K2ThMo3O12 (space group C2/c) / r2SCAN / m$_h$* along c: 5.1 mₑ / hole effective mass along b: 11 mₑ